{"formula": "InAs/In0.75Al0.25As0.4375P0.5625 heterostructure on In0.75Al0.25As(001)", "xc": "HSE06 + spin-orbit coupling", "conduction-band edge of In0.75Al0.25As0.4375P0.5625 above that of InAs [eV]": 0.585, "valence-band edge of InAs above that of In0.75Al0.25As0.4375P0.5625 [eV]": 0.344, "computed bandgap of InAs [eV]": 0.316, "computed bandgap of In0.75Al0.25As0.4375P0.5625 [eV]": 1.24}
{"formula": "In0.125Al0.0625Ga0.8125As/Al0.75Ga0.25As0.75Sb0.25 on GaAs(001)", "xc": "HSE06 + spin-orbit coupling", "conduction-band edge of Al0.75Ga0.25As0.75Sb0.25 above that of In0.125Al0.0625Ga0.8125As [eV]": 0.260, "valence-band edge of In0.125Al0.0625Ga0.8125As above that of Al0.75Ga0.25As0.75Sb0.25 [eV]": -0.0127, "computed bandgap of In0.125Al0.0625Ga0.8125As [eV]": 1.19, "computed bandgap of Al0.75Ga0.25As0.75Sb0.25 [eV]": 1.44}
{"formula": "ZnCdTe (18.75% Zn)/CdTe heterostructure on Zn0.125Cd0.875Te(001)", "xc": "HSE06 + spin-orbit coupling", "conduction-band edge of CdTe above that of Zn0.1875Cd0.8125Te [eV]": -0.0547, "valence-band edge of Zn0.1875Cd0.8125Te above that of CdTe [eV]": -0.0125, "computed bandgap of Zn0.1875Cd0.8125Te [eV]": 1.33, "computed bandgap of CdTe [eV]": 1.26}
{"formula": "InGaAs (18.75% In)/In0.1875Al0.1875Ga0.625As heterostructure on In0.3125Al0.6875As(001)", "xc": "HSE06 + spin-orbit coupling", "conduction-band edge of In0.1875Al0.1875Ga0.625As above that of In0.1875Ga0.8125As [eV]": 0.213, "valence-band edge of In0.1875Ga0.8125As above that of In0.1875Al0.1875Ga0.625As [eV]": 0.0998, "computed bandgap of In0.1875Ga0.8125As [eV]": 0.840, "computed bandgap of In0.1875Al0.1875Ga0.625As [eV]": 1.15}
{"formula": "β-Al0.75In0.25GaO3/β-AlIn0.5Ga0.5O3 heterostructure on β-AlIn0.5Ga0.5O3(−201)", "xc": "a dielectric-dependent hybrid + spin-orbit coupling", "conduction-band edge of β-AlIn0.5Ga0.5O3 above that of β-Al0.75In0.25GaO3 [eV]": -0.130, "computed bandgap of β-Al0.75In0.25GaO3 [eV]": 5.38, "computed bandgap of β-AlIn0.5Ga0.5O3 [eV]": 5.14}
{"formula": "In0.1875Al0.3125Ga0.5As/In0.5Al0.3125Ga0.1875As0.3125P0.6875 heterostructure on InP(001)", "xc": "HSE06 + spin-orbit coupling", "conduction-band edge of In0.5Al0.3125Ga0.1875As0.3125P0.6875 above that of In0.1875Al0.3125Ga0.5As [eV]": 0.153, "valence-band edge of In0.1875Al0.3125Ga0.5As above that of In0.5Al0.3125Ga0.1875As0.3125P0.6875 [eV]": 0.279, "computed bandgap of In0.1875Al0.3125Ga0.5As [eV]": 1.14, "computed bandgap of In0.5Al0.3125Ga0.1875As0.3125P0.6875 [eV]": 1.58}
{"formula": "LaIn0.5Lu0.5O3/Ba0.5Pb0.5ZrO3 heterostructure on LaSc0.75Lu0.25O3(001)", "xc": "a dielectric-dependent hybrid + spin-orbit coupling", "remark": "this method failed a lab check: barrier for electrons", "conduction-band edge of Ba0.5Pb0.5ZrO3 above that of LaIn0.5Lu0.5O3 [eV]": -1.51}
{"formula": "InGaAs (6.25% In)/InGaAs (18.75% In) heterostructure on GaAs(001)", "xc": "HSE06 + spin-orbit coupling", "conduction-band edge of In0.1875Ga0.8125As above that of In0.0625Ga0.9375As [eV]": -0.108, "valence-band edge of In0.0625Ga0.9375As above that of In0.1875Ga0.8125As [eV]": -0.0486, "computed bandgap of In0.0625Ga0.9375As [eV]": 1.19, "computed bandgap of In0.1875Ga0.8125As [eV]": 1.03}
{"formula": "Al0.75Ga0.25As0.3125P0.6875/AlGaAs (25% Al) heterostructure on AlP(001)", "xc": "HSE06 + spin-orbit coupling", "conduction-band edge of Al0.25Ga0.75As above that of Al0.75Ga0.25As0.3125P0.6875 [eV]": 0.365, "valence-band edge of Al0.75Ga0.25As0.3125P0.6875 above that of Al0.25Ga0.75As [eV]": -0.743, "computed bandgap of Al0.75Ga0.25As0.3125P0.6875 [eV]": 1.99, "computed bandgap of Al0.25Ga0.75As [eV]": 1.61}
{"formula": "In0.1875Ga0.8125As0.8125Sb0.1875/GaAs heterostructure on Al0.0625Ga0.9375As(001)", "xc": "HSE06 + spin-orbit coupling", "conduction-band edge of GaAs above that of In0.1875Ga0.8125As0.8125Sb0.1875 [eV]": 0.146, "valence-band edge of In0.1875Ga0.8125As0.8125Sb0.1875 above that of GaAs [eV]": 0.347, "computed bandgap of In0.1875Ga0.8125As0.8125Sb0.1875 [eV]": 0.809, "computed bandgap of GaAs [eV]": 1.30}
{"formula": "Si0.375Ge0.625/Si on Si(110)", "xc": "HSE06 + spin-orbit coupling", "conduction-band edge of Si above that of Si0.375Ge0.625 [eV]": -0.130, "valence-band edge of Si0.375Ge0.625 above that of Si [eV]": 0.678, "computed bandgap of Si0.375Ge0.625 [eV]": 0.575, "computed bandgap of Si [eV]": 1.12}
{"formula": "Al0.1875Ga0.8125Sb/GaSb on GaSb(001)", "xc": "HSE06 + spin-orbit coupling", "conduction-band edge of GaSb above that of Al0.1875Ga0.8125Sb [eV]": -0.127, "valence-band edge of Al0.1875Ga0.8125Sb above that of GaSb [eV]": -0.0836, "computed bandgap of Al0.1875Ga0.8125Sb [eV]": 0.800, "computed bandgap of GaSb [eV]": 0.589}
{"formula": "InAlSb (81.25% In)/InGaSb (93.75% In) heterostructure on In0.9375Ga0.0625Sb(001)", "xc": "HSE06 + spin-orbit coupling", "conduction-band edge of In0.9375Ga0.0625Sb above that of In0.8125Al0.1875Sb [eV]": -0.228, "valence-band edge of In0.8125Al0.1875Sb above that of In0.9375Ga0.0625Sb [eV]": -0.0596, "computed bandgap of In0.8125Al0.1875Sb [eV]": 0.351, "computed bandgap of In0.9375Ga0.0625Sb [eV]": 0.0628}
{"formula": "Cd0.0625Mg0.9375Se0.9375Te0.0625/MgSeTe (6.25% Te) heterostructure on Hg0.6875Zn0.3125Se(001)", "xc": "HSE06 + spin-orbit coupling", "conduction-band edge of MgSe0.9375Te0.0625 above that of Cd0.0625Mg0.9375Se0.9375Te0.0625 [eV]": 0.122, "valence-band edge of Cd0.0625Mg0.9375Se0.9375Te0.0625 above that of MgSe0.9375Te0.0625 [eV]": -0.00279, "computed bandgap of Cd0.0625Mg0.9375Se0.9375Te0.0625 [eV]": 3.07, "computed bandgap of MgSe0.9375Te0.0625 [eV]": 3.19}
{"formula": "InGaAs (43.75% In)/InAlAs (43.75% In) heterostructure on In0.25Al0.75As(001)", "xc": "HSE06 + spin-orbit coupling", "conduction-band edge of In0.4375Al0.5625As above that of In0.4375Ga0.5625As [eV]": 0.573, "valence-band edge of In0.4375Ga0.5625As above that of In0.4375Al0.5625As [eV]": 0.310, "computed bandgap of In0.4375Ga0.5625As [eV]": 0.743, "computed bandgap of In0.4375Al0.5625As [eV]": 1.63}
{"formula": "Ge/Si heterostructure on Si0.5625Ge0.4375(001)", "experiment": "the interface of Si with Ge: conduction band offset 0.15 eV (in size, n-N isotype heterojunction, C-V intercept), valence band offset 0.39 eV (Ge's edge is the higher, (001) face, Ge deposited by CVD on (001) Si, probably not pseudomorphic, reverse-bias capacitance)", "xc": "HSE06 + spin-orbit coupling", "conduction-band edge of Si above that of Ge [eV]": -0.658, "valence-band edge of Ge above that of Si [eV]": 0.820, "computed bandgap of Ge [eV]": 0.672, "computed bandgap of Si [eV]": 0.835}
{"formula": "In0.0625Al0.9375N/Al0.0625Ga0.9375N on GaN(0001)", "xc": "HSE06 + spin-orbit coupling", "conduction-band edge of Al0.0625Ga0.9375N above that of In0.0625Al0.9375N [eV]": -0.899, "computed bandgap of In0.0625Al0.9375N [eV]": 4.72, "computed bandgap of Al0.0625Ga0.9375N [eV]": 3.35}
{"formula": "InAlP (12.5% In)/GaP heterostructure on GaP(001)", "xc": "HSE06 + spin-orbit coupling", "conduction-band edge of GaP above that of In0.125Al0.875P [eV]": 0.541, "valence-band edge of In0.125Al0.875P above that of GaP [eV]": -0.416, "computed bandgap of In0.125Al0.875P [eV]": 2.09, "computed bandgap of GaP [eV]": 2.22}
{"formula": "In0.5Al0.5P0.9375Sb0.0625/GaPSb (43.75% Sb) heterostructure on GaAs(001)", "xc": "HSE06 + spin-orbit coupling", "conduction-band edge of GaP0.5625Sb0.4375 above that of In0.5Al0.5P0.9375Sb0.0625 [eV]": 0.153, "valence-band edge of In0.5Al0.5P0.9375Sb0.0625 above that of GaP0.5625Sb0.4375 [eV]": -0.763, "computed bandgap of In0.5Al0.5P0.9375Sb0.0625 [eV]": 1.95, "computed bandgap of GaP0.5625Sb0.4375 [eV]": 1.34}
{"formula": "Al0.3125Ga0.6875As0.125Sb0.875/InAs on InAs(001)", "xc": "HSE06 + spin-orbit coupling", "conduction-band edge of InAs above that of Al0.3125Ga0.6875As0.125Sb0.875 [eV]": -1.04, "valence-band edge of Al0.3125Ga0.6875As0.125Sb0.875 above that of InAs [eV]": 0.421, "computed bandgap of Al0.3125Ga0.6875As0.125Sb0.875 [eV]": 0.918, "computed bandgap of InAs [eV]": 0.300}
{"formula": "BiScO3/PbZrO3 heterostructure on LaInO3(001)", "xc": "a dielectric-dependent hybrid + spin-orbit coupling", "remark": "this method failed a lab check: barrier for electrons", "conduction-band edge of PbZrO3 above that of BiScO3 [eV]": 0.342}
{"formula": "CdSSe (25% Se)/Cd0.3125Mg0.6875S0.0625Se0.9375 heterostructure on InP(110)", "xc": "HSE06 + spin-orbit coupling", "conduction-band edge of Cd0.3125Mg0.6875S0.0625Se0.9375 above that of CdS0.75Se0.25 [eV]": 0.733, "valence-band edge of CdS0.75Se0.25 above that of Cd0.3125Mg0.6875S0.0625Se0.9375 [eV]": 0.129, "computed bandgap of CdS0.75Se0.25 [eV]": 1.86, "computed bandgap of Cd0.3125Mg0.6875S0.0625Se0.9375 [eV]": 2.72}
{"formula": "CdZnO (25% Cd)/ZnO heterostructure on ZnO(0001)", "xc": "HSE06 + spin-orbit coupling", "conduction-band edge of ZnO above that of Cd0.25Zn0.75O [eV]": 0.550, "computed bandgap of Cd0.25Zn0.75O [eV]": 1.86, "computed bandgap of ZnO [eV]": 2.47}
{"formula": "MgSe/CdSe heterostructure on Cd0.5Mg0.5Se(001)", "xc": "HSE06 + spin-orbit coupling", "conduction-band edge of CdSe above that of MgSe [eV]": -1.29, "valence-band edge of MgSe above that of CdSe [eV]": -0.799, "computed bandgap of MgSe [eV]": 3.45, "computed bandgap of CdSe [eV]": 1.36}
{"formula": "In0.5625Al0.1875Ga0.25As/In0.75Ga0.25As0.1875P0.8125 heterostructure on InP(001)", "xc": "HSE06 + spin-orbit coupling", "conduction-band edge of In0.75Ga0.25As0.1875P0.8125 above that of In0.5625Al0.1875Ga0.25As [eV]": 0.119, "valence-band edge of In0.5625Al0.1875Ga0.25As above that of In0.75Ga0.25As0.1875P0.8125 [eV]": 0.192, "computed bandgap of In0.5625Al0.1875Ga0.25As [eV]": 0.882, "computed bandgap of In0.75Ga0.25As0.1875P0.8125 [eV]": 1.19}
{"formula": "In0.625Al0.0625Ga0.3125P/InAlP (62.5% In) heterostructure on GaAs(001)", "xc": "HSE06 + spin-orbit coupling", "conduction-band edge of In0.625Al0.375P above that of In0.625Al0.0625Ga0.3125P [eV]": 0.202, "valence-band edge of In0.625Al0.0625Ga0.3125P above that of In0.625Al0.375P [eV]": 0.145, "computed bandgap of In0.625Al0.0625Ga0.3125P [eV]": 1.84, "computed bandgap of In0.625Al0.375P [eV]": 2.19}
{"formula": "GaN/AlGaN (75% Al) heterostructure on GaN(0001)", "xc": "HSE06 + spin-orbit coupling", "conduction-band edge of Al0.75Ga0.25N above that of GaN [eV]": 0.895, "computed bandgap of GaN [eV]": 3.22, "computed bandgap of Al0.75Ga0.25N [eV]": 4.54}
{"formula": "InAlAs (56.25% In)/In0.5Al0.3125Ga0.1875As heterostructure on InP(110)", "xc": "HSE06 + spin-orbit coupling", "conduction-band edge of In0.5Al0.3125Ga0.1875As above that of In0.5625Al0.4375As [eV]": -0.153, "valence-band edge of In0.5625Al0.4375As above that of In0.5Al0.3125Ga0.1875As [eV]": -0.0407, "computed bandgap of In0.5625Al0.4375As [eV]": 1.30, "computed bandgap of In0.5Al0.3125Ga0.1875As [eV]": 1.11}
{"formula": "In0.5Al0.0625Ga0.4375Sb/In0.5Al0.0625Ga0.4375As0.375Sb0.625 heterostructure on In0.375Ga0.625Sb(001)", "xc": "HSE06 + spin-orbit coupling", "conduction-band edge of In0.5Al0.0625Ga0.4375As0.375Sb0.625 above that of In0.5Al0.0625Ga0.4375Sb [eV]": -0.297, "valence-band edge of In0.5Al0.0625Ga0.4375Sb above that of In0.5Al0.0625Ga0.4375As0.375Sb0.625 [eV]": 0.125, "computed bandgap of In0.5Al0.0625Ga0.4375Sb [eV]": 0.341, "computed bandgap of In0.5Al0.0625Ga0.4375As0.375Sb0.625 [eV]": 0.169}
{"formula": "Si/Ge heterostructure on Si0.75Ge0.25(110)", "experiment": "the interface of Si with Ge: conduction band offset 0.15 eV (Si's edge is the higher, 298 K, n-n heterojunction, Ge grown on cleaved Si, current-voltage), valence band offset 0.74 eV (Ge's edge is the higher, (100) face, pseudomorphic, strained Ge on Si substrate; derived using calculated deformation potentials, core-level photoemission)", "xc": "HSE06 + spin-orbit coupling", "conduction-band edge of Ge above that of Si [eV]": 0.338, "valence-band edge of Si above that of Ge [eV]": -0.958, "computed bandgap of Si [eV]": 1.05, "computed bandgap of Ge [eV]": 0.432}
{"formula": "SiGe (37.5% Ge)/SiGe (87.5% Ge) heterostructure on Si0.25Ge0.75(110)", "xc": "HSE06 + spin-orbit coupling", "conduction-band edge of Si0.125Ge0.875 above that of Si0.625Ge0.375 [eV]": 0.256, "valence-band edge of Si0.625Ge0.375 above that of Si0.125Ge0.875 [eV]": -0.369, "computed bandgap of Si0.625Ge0.375 [eV]": 0.939, "computed bandgap of Si0.125Ge0.875 [eV]": 0.826}
{"formula": "InP/InAlAs (50% In) heterostructure on InAs0.875P0.125(001)", "xc": "HSE06 + spin-orbit coupling", "conduction-band edge of In0.5Al0.5As above that of InP [eV]": 0.161, "valence-band edge of InP above that of In0.5Al0.5As [eV]": -0.135, "computed bandgap of InP [eV]": 1.06, "computed bandgap of In0.5Al0.5As [eV]": 1.08}